Computed values

4H-SiC in P63mc, Al on Si's site next to Ti on Si's site, 4H polytype, charge -1, on the Si site with 4 C at 1.89 to 1.90 Å and the Si site with 4 C at 1.88 to 1.89 Å, atom: C with 2 Si at 1.84 Å, 1 Ti at 1.97 Å and 1 Al at 1.98 Å, 2.0 Å from the defect by r²SCAN -> ground-state q_Bader(C) -2.51 e, change in C Bader charge relative to the perfect crystal 0.22 e